compound & case & functional & d(C–O) at the defect [Å] \\
\hline
low quartz (SiO$_{2}$) & C$_{\mathrm{O}}$-Hf$_{\mathrm{Si}}$, q = +1, point group C1 & RPBE at r2SCAN's lattice & 1.372 \\